First-principles data

Task: estimate the r2SCAN+rVV10 result for the reaction O-Al(OH)(OiPr)* + H2O → O-Al(OH)2* + iPrOH (co-reactant's ligand exchange; following O-H* + AlMe2(OiPr) → O-AlMe(OiPr)* + CH4 and then O-AlMe(OiPr)* + H2O → O-Al(OH)(OiPr)* + CH4; the grafted Al is bonded to one O and one OH of the surface) on (101) surface of α-cristobalite SiO<sub>2</sub> with 4.9 Q³ silanols per nm² (A<sub>cell</sub> = 1.63 nm²).
Answer: top of the slab's occupied states referenced to vacuum before the step -6.87 eV, lowest unoccupied eigenvalue of the slab prior to the step (E<sub>vac</sub> = 0) -1.35 eV and change in the supercell dipole moment along the outward surface normal from the pre-reaction surface to the TS 0.10 e Å

Q: What does HSE06 on r2SCAN geometries give for an O atom (neighbours Ga at 1.90 Å (which has 4 O), Ga at 1.95 Å (4 O), Ga at 2.16 Å (5 O), In at 2.29 Å (6 O); 2.85 Å from the defect) at an O vacancy holding one H (charge -1; as H on metal; the missing O was bonded to 1 In and 2 Ga; nearest metals Ga at 1.5 Å, In at 1.6 Å, Ga at 2.3 Å, Ga at 3.3 Å and In at 3.4 Å) in amorphous In-Ga mixed oxide with a molar In-to-Ga ratio of 1:2 (remark: such values missed their lab check; a learned potential made the glass; metals trap two of the electrons, and in HSE06 such forms are almost never as stable as charge +1)?
A: The ¹⁷O QCC (C_Q) is -2.99 MHz and the quadrupolar asymmetry is 0.28.